With vdW-DF3-opt2, we obtain for YIr2GeP [I4mm] (remark: doubtful: it includes the strain energy of another functional's geometry) a formation energy per atom of -0.83 eV/atom.

Calculations on WNbCSn [P-3m1] with PET-MAD-S 1.6 (machine-learned potential) yield a G_H of 78.28 GPa, a VRH Young's modulus of 202.2 GPa, a C11 of 244.1 GPa, a C12 of 98.24 GPa, a C13 of 123.2 GPa and a C33 of 288.8 GPa.

With r²SCAN, we obtain for BaAgZn₂Ga [Imm2] (under an applied pressure of 3 GPa) a lowest zone-centre optic mode frequency (negative when imaginary) of 42.47 cm⁻¹.

Calculations on Sc₂ZnSnO₆ [R3] (uniaxial strain ε = +1% along [0001]) with DD-r2SCANH yield a calculated energy gap of 5.83 eV.

Calculations on SrGaB2O6 [R-3] (-1% biaxial strain in the (0001) plane) with GGA-PBEsol yield a density of states within about 0.2 eV of the Fermi energy of 0.673 states/eV per atom, an elastic strain energy of 1.245 meV/atom and an average in-plane stress (σ_xx + σ_yy)/2 (tensile > 0) of -1.948 GPa.

With r²SCAN, we obtain for GeS₂ [I4̄2d] ((001) biaxial strain, ε = -1.5%) an elastic strain energy of 0.587 meV/atom and an average in-plane stress (σ_xx + σ_yy)/2 (tensile > 0) of -0.257 GPa.

Calculations on Mn4Pt4BiSb3 [P-43m] with TM yield a net spin moment of 1.35 μ_B/atom.

Calculations on InAl₄SbAs₄ [R3m] ((112̄0) biaxial strain, ε = +0.5%) with HSE yield a lowest zone-centre optic mode frequency (negative when imaginary) of 40.53 cm⁻¹.